| Compound | Case | Theory | E_vac − E_CBM [eV] |
|---|---|---|---|
| tetragonal AgGaS2(110) slab | 10.2 Å slab | PBE | 4.4 |